DFT results

We ran DD-PBE0 on HSE06 geometries on a nearest-neighbor O<sub>N</sub>–V<sub>B</sub> pair in h-BN in P6<sub>3</sub>/mmc (at the measured lattice, charge -1, spin 1/2, about C2v symmetry, nucleus: B with 3 N at 1.43 to 1.45 Å, 3.77 Å from the atom with the most spin, mean of 2 alike) and found that its a<sub>iso</sub>(¹¹B) is 1.83 MHz, its axial part b of the boron-11 hyperfine tensor (where A∥ = a + 2b) is 0.53 MHz, its nuclear quadrupole coupling constant of ¹¹B is 3.72 MHz and its spin-up minus spin-down electron count in the atom's Voronoi cell is 0.002 electrons.